According to rev-vdW-DF2//r2SCAN+rVV10, tricarbonyl(trimethylenemethane)ruthenium adsorbed on a full inhibitor layer of (3-aminopropyl)triethoxysilane (bound by APTES + H* → SiC7H18NO2* + C2H6O; 1.4 per nm²), less one molecule per cell, on amorphous SiO2 film surface with an areal OH density of 4.1/nm² (1.45 nm² periodic slab model) (remark: not checked against measurements; one patch of a glass that a learned potential made; the slab has a lower form) has a molecular adsorption energy (negative if bound) of -0.71 eV.